Computed values

According to r²SCAN+U+rVV10, Rb2NiBr5 (space group I4mm) has a Ni–Br nearest-neighbor distance of 2.41 Å and a Rb–Br nearest-neighbor distance of 3.54 Å.